First-principles data

| formula | space group | method | remark | energy of mixing from SrSiO3 and SrSiS3 in the Pm-3m structure [meV/atom] |
|---|---|---|---|---|
| orthorhombic O$_3$S$_3$Si$_2$Sr$_2$ | Fmmm | r2SCAN+D3(BJ) | doubtful: it includes the strain energy of another functional's geometry | 273.5 |